DFT results

1. atomic Si on Si-precovered Ir(111) (7.8 Si/nm²), slab area 1.03 × 10⁻¹⁴ cm² per cell: rev-vdW-DF2 (remark: this method missed its lab check on clean surfaces) formation energy with SiH<sub>4</sub>(g) and H<sub>2</sub>(g) as reference states -0.76 eV, change in adsorption energy relative to the clean surface (positive = weaker binding) 0.85 eV
2. SiH<sub>2</sub>OC(CH<sub>3</sub>)(CHC(CH<sub>3</sub>)(O))* on mixed Ni/Si-terminated NiSi(111): RPBE//rev-vdW-DF2 (remark: the same calculation in rev-vdW-DF2 missed its lab check) formation energy relative to CH<sub>4</sub>(g), H<sub>2</sub>O(g), SiH<sub>4</sub>(g) and H<sub>2</sub>(g) 5.42 eV
3. Ni(cyclo[CCHCHCHCH])Cp adsorbed on Si-terminated NiSi2(111): r²SCAN+rVV10//rev-vdW-DF2 (remark: the same calculation in rev-vdW-DF2 missed its lab check) formation energy, ΔE<sub>form</sub>, using solid Ni, CH<sub>4</sub> gas and H<sub>2</sub> gas as references 12.36 eV
4. adsorbed Hf(NH)Cl<sub>4</sub> on Hf/N-terminated HfN(100): optB88-vdW//rev-vdW-DF2 (remark: the same calculation in rev-vdW-DF2 missed its lab check; the program warned about an electronic state) ΔE<sub>f</sub> [Hf(s), HCl(g), NH<sub>3</sub>(g), H<sub>2</sub>(g) reference] -11.70 eV